Formula & Symmetry & System & Functional & Remark & Result \\
\hline
CrMnCoSi & F-43m & - & GGA-PBEsol & doubtful & volume 10.9 Å^3/atom \\
NiCu$_3$Al$_2$ & P3m1 & - & SCAN+rVV10 & - & electronic density of states near the Fermi level (within about 0.4 eV) 0.496 states/eV per atom \\
Cs$_3$CoCl$_5$ & I4/mcm & neutral Cl$_{i}$ center, cell size N$_{atoms}$ = 36 & HSE06 hybrid DFT & doubtful & computed width of the largest electronic gap close to E$_F$ 1.609 eV \\
TlPO3 & P21/c & (001) surface, 6.0 Å film & HSE12s & - & computed bandgap energy 5.29 eV \\
CdO & P3m1 & Al$_{Cd}$ center (site 2 of 6), substitution level 1/24 & r2SCAN meta-GGA & - & energy of substitution -4.85 eV \\
TaNb$_3$C$_4$ & Pm$\bar{3}$m & - & PET-OMAD-S (machine-learned potential) & - & bulk elastic modulus 278 GPa \\
TaNiCu & P-6m2 & (11-20) surface, 4.1 Å film & rMS-RPBEl & - & WF 4.49 eV \\
Ca$_3$Mg$_4$Sc & P4/mmm & (110) face, slab thickness = 13.4 Å & MS-B86bl & doubtful: it includes the strain energy of another functional's geometry & surface energy σ 0.66 J m-2 \\
WMo$_2$Se$_3$Te$_3$ & - & neutral Te$_{Se}$ center (next to 3 Mo) in a sheet, cell size N$_{atoms}$ = 27 & sX-LDA & doubtful & VBM depth below vacuum 5.18 eV \\
RhPt$_2$Al$_4$ & C2/m & - & HSE06 hybrid DFT & - & electronic density of states near the Fermi level (within about 0.4 eV) 0.124 states/eV per atom \\
6R-TaS$_2$ & - & Pt$_{Ta}$ center (site 1 of 2), substitution level 1/8 & rev-vdW-DF2 & - & electronic density of states near the Fermi level (within about 0.4 eV) 0.526 states/eV per atom \\
InGa3N2Sb2 & C2 & - & r2SCAN meta-GGA & - & formation energy per atom -0.07 eV atom⁻¹ \\